Simulation summary

At the r2SCAN+rVV10 level, trigonal Rb3P2Cl9 (space group P-3m1, trigonal) shows a conduction-band density-of-states effective mass of 1.7 m_e, a CB effective density of states at 300 K of 5.8e+19 per cm³, a spacing of the two lowest CBs of 0.15 eV, an effective hole mass of 0.83 m_e, a DOS effective mass m*_DOS (holes) of 1.0 m_e and a valence-band effective DOS at 300 K of 2.5e+19 per cm³.

At the r2SCAN+rVV10 level, tetragonal Li2InGaSe4 (space group I-4, tetragonal) shows a conduction-band density-of-states effective mass of 0.26 m_e, a CB effective density of states at 300 K of 3.4e+18 per cm³, a spacing of the two lowest CBs of 0.99 eV, an effective hole mass of 0.92 m_e, a DOS effective mass m*_DOS (holes) of 1.1 m_e and a valence-band effective DOS at 300 K of 2.7e+19 per cm³.

At the r2SCAN meta-GGA level, rhombohedral Mn(H2PO2)2 (space group R-3, rhombohedral) shows a conduction-band density-of-states effective mass of 3.5 m_e, a CB effective density of states at 300 K of 1.7e+20 per cm³, a CB1–CB2 separation within the CBM spin channel of 0.01 eV, a DOS effective mass m*_DOS (holes) of 18 m_e, a valence-band effective DOS at 300 K of 2e+21 per cm³ and a splitting between the top valence band and the next same-spin band of 0.00 eV.

At the r2SCAN+rVV10 level, monoclinic C22H12S4 (space group C2/c, monoclinic) shows a conduction-band density-of-states effective mass of 2.6 m_e, a CB effective density of states at 300 K of 1.1e+20 per cm³, a spacing of the two lowest CBs of 0.17 eV, an effective hole mass of 9.8 m_e, a DOS effective mass m*_DOS (holes) of 5.2 m_e and a valence-band effective DOS at 300 K of 3e+20 per cm³.

According to r2SCAN+U+rVV10, triclinic Cr(NH3)3Br3 (space group P-1, triclinic) has a conduction-band density-of-states effective mass of 5.1 m_e, a CB effective density of states at 300 K of 2.9e+20 per cm³, a CB1–CB2 separation within the CBM spin channel of 0.22 eV, an E_CBM(opposite spin) − E_CBM of 1.38 eV, an effective hole mass of 4.2 m_e and a DOS effective mass m*_DOS (holes) of 4.9 m_e.

According to r2SCAN+rVV10, monoclinic C16H12N4O4Zn (space group C2/c, monoclinic) has a conduction-band density-of-states effective mass of 11 m_e, a CB effective density of states at 300 K of 8.8e+20 per cm³, a spacing of the two lowest CBs of 0.00 eV, an effective hole mass of 5.0 m_e, a DOS effective mass m*_DOS (holes) of 6.2 m_e and a valence-band effective DOS at 300 K of 3.9e+20 per cm³.

According to r2SCAN+U, monoclinic LiFeF4 (space group C2/c, monoclinic) has a conduction-band density-of-states effective mass of 29 m_e, a CB effective density of states at 300 K of 4e+21 per cm³, a CB1–CB2 separation within the CBM spin channel of 0.00 eV, an effective hole mass of 7.6 m_e, a DOS effective mass m*_DOS (holes) of 8.6 m_e and a valence-band effective DOS at 300 K of 6.3e+20 per cm³.

At the r2SCAN+rVV10 level, orthorhombic K2BePo2 (space group Ibam, orthorhombic) shows a conduction-band density-of-states effective mass of 0.18 m_e, a CB effective density of states at 300 K of 1.9e+18 per cm³, a spacing of the two lowest CBs of 0.87 eV, an effective hole mass of 2.1 m_e, a DOS effective mass m*_DOS (holes) of 4.9 m_e and a valence-band effective DOS at 300 K of 2.8e+20 per cm³.

At the r2SCAN meta-GGA level, cubic Sc3Al5O12 (space group Ia-3d, cubic) shows a conduction-band density-of-states effective mass of 1.8 m_e, a CB effective density of states at 300 K of 5.9e+19 per cm³, a spacing of the two lowest CBs of 0.13 eV, an effective hole mass of 4.1 m_e, a DOS effective mass m*_DOS (holes) of 8.5 m_e and a valence-band effective DOS at 300 K of 6.2e+20 per cm³.

According to r2SCAN meta-GGA, monoclinic Ca2Bi2O2S3 (space group C2/m, monoclinic) has a conduction-band density-of-states effective mass of 0.98 m_e, a CB effective density of states at 300 K of 2.4e+19 per cm³, a spacing of the two lowest CBs of 0.77 eV, an effective hole mass of 0.92 m_e, a DOS effective mass m*_DOS (holes) of 1.0 m_e and a valence-band effective DOS at 300 K of 2.7e+19 per cm³.

At the r2SCAN+rVV10 level, orthorhombic La2CuScTe5 (space group Cmc21, orthorhombic) shows a conduction-band density-of-states effective mass of 0.56 m_e, a CB effective density of states at 300 K of 1e+19 per cm³, a spacing of the two lowest CBs of 0.36 eV, an effective hole mass of 0.47 m_e, a DOS effective mass m*_DOS (holes) of 0.52 m_e and a valence-band effective DOS at 300 K of 9.4e+18 per cm³.

At the r2SCAN meta-GGA level, tetragonal Cu2ZnF8 (space group P4/mcc, tetragonal) shows a conduction-band density-of-states effective mass of 4.9 m_e, a CB effective density of states at 300 K of 2.7e+20 per cm³, a spacing of the two lowest CBs of 0.00 eV, an effective hole mass of 5.8 m_e, a DOS effective mass m*_DOS (holes) of 5.6 m_e and a valence-band effective DOS at 300 K of 3.3e+20 per cm³.

At the r2SCAN+U level, Sr2MnWO6 (space group C2/m) shows a conduction-band density-of-states effective mass of 3.2 m_e, a CB effective density of states at 300 K of 1.5e+20 per cm³, a CB1–CB2 separation within the CBM spin channel of 0.15 eV, an effective hole mass of 5.9 m_e, a DOS effective mass m*_DOS (holes) of 10 m_e and a valence-band effective DOS at 300 K of 8.3e+20 per cm³.

According to r2SCAN+rVV10, Ge4TeSe3 (space group Pmn21) has a conduction-band density-of-states effective mass of 0.75 m_e, a CB effective density of states at 300 K of 1.6e+19 per cm³, a spacing of the two lowest CBs of 0.00 eV, an effective hole mass of 0.18 m_e, a DOS effective mass m*_DOS (holes) of 1.0 m_e and a valence-band effective DOS at 300 K of 2.7e+19 per cm³.

At the r2SCAN meta-GGA level, orthorhombic KCuThS3 (space group Cmcm, orthorhombic) shows a conduction-band density-of-states effective mass of 1.2 m_e, a CB effective density of states at 300 K of 3.1e+19 per cm³, a spacing of the two lowest CBs of 0.20 eV, an effective hole mass of 2.1 m_e, a DOS effective mass m*_DOS (holes) of 3.6 m_e and a valence-band effective DOS at 300 K of 1.7e+20 per cm³.

According to r2SCAN meta-GGA, Sr2PdF6 (space group Cmce) has a conduction-band density-of-states effective mass of 32 m_e, a CB effective density of states at 300 K of 4.6e+21 per cm³, a spacing of the two lowest CBs of 0.00 eV, an effective hole mass of 42 m_e, a DOS effective mass m*_DOS (holes) of 29 m_e and a valence-band effective DOS at 300 K of 4e+21 per cm³.

At the r2SCAN meta-GGA level, ScNb3(PO4)6 (space group R3) shows a conduction-band density-of-states effective mass of 10 m_e, a CB effective density of states at 300 K of 7.9e+20 per cm³, a spacing of the two lowest CBs of 0.00 eV, an effective hole mass of 9.2 m_e, a DOS effective mass m*_DOS (holes) of 16 m_e and a valence-band effective DOS at 300 K of 1.6e+21 per cm³.

According to r2SCAN+U, monoclinic NaCrZr2F11 (space group C2/m, monoclinic) has a conduction-band density-of-states effective mass of 16 m_e, a CB effective density of states at 300 K of 1.6e+21 per cm³, a CB1–CB2 separation within the CBM spin channel of 0.08 eV, a DOS effective mass m*_DOS (holes) of 29 m_e, a valence-band effective DOS at 300 K of 3.9e+21 per cm³ and a splitting between the top valence band and the next same-spin band of 1.03 eV.

According to r2SCAN+U, Mg30CoAlO32 (space group P4/mmm) has a conduction-band density-of-states effective mass of 0.32 m_e, a CB effective density of states at 300 K of 4.6e+18 per cm³, a CB1–CB2 separation within the CBM spin channel of 2.30 eV, an E_CBM(opposite spin) − E_CBM of 0.01 eV, a DOS effective mass m*_DOS (holes) of 14 m_e and a valence-band effective DOS at 300 K of 1.3e+21 per cm³.

According to r2SCAN meta-GGA, monoclinic Cs2TeO2F4 (space group C2/m, monoclinic) has a conduction-band density-of-states effective mass of 0.89 m_e, a CB effective density of states at 300 K of 2.1e+19 per cm³, a spacing of the two lowest CBs of 2.90 eV, an effective hole mass of 6.6 m_e, a DOS effective mass m*_DOS (holes) of 9.6 m_e and a valence-band effective DOS at 300 K of 7.5e+20 per cm³.

At the r2SCAN meta-GGA level, monoclinic NaGdPdO3 (space group C2/m, monoclinic) shows a conduction-band density-of-states effective mass of 3.7 m_e, a CB effective density of states at 300 K of 1.8e+20 per cm³, a CB1–CB2 separation within the CBM spin channel of 0.14 eV, an effective hole mass of 1.3 m_e, a DOS effective mass m*_DOS (holes) of 6.2 m_e and a valence-band effective DOS at 300 K of 3.9e+20 per cm³.

At the r2SCAN meta-GGA level, rhombohedral NaInSe2 (space group R-3m, rhombohedral) shows a conduction-band density-of-states effective mass of 0.81 m_e, a CB effective density of states at 300 K of 1.8e+19 per cm³, a spacing of the two lowest CBs of 2.70 eV, an effective hole mass of 0.74 m_e, a DOS effective mass m*_DOS (holes) of 4.2 m_e and a valence-band effective DOS at 300 K of 2.2e+20 per cm³.

At the r2SCAN meta-GGA level, trigonal KCuHgF6 (space group P312, trigonal) shows a conduction-band density-of-states effective mass of 10 m_e, a CB effective density of states at 300 K of 8.2e+20 per cm³, a CB1–CB2 separation within the CBM spin channel of 0.02 eV, an E_CBM(opposite spin) − E_CBM of 1.97 eV, an effective hole mass of 16 m_e and a DOS effective mass m*_DOS (holes) of 12 m_e.

According to r2SCAN+rVV10, tetragonal CeGdO2I2 (space group P4mm, tetragonal) has a conduction-band density-of-states effective mass of 3.9 m_e, a CB effective density of states at 300 K of 1.9e+20 per cm³, a CB1–CB2 separation within the CBM spin channel of 0.20 eV, a DOS effective mass m*_DOS (holes) of 23 m_e, a valence-band effective DOS at 300 K of 2.8e+21 per cm³ and a splitting between the top valence band and the next same-spin band of 2.30 eV.